First-principles data

Mo6NdSe4S4 (R3) (no spin) was studied in r²SCAN+rVV10, where its volume per atom equals 20 Å³/atom.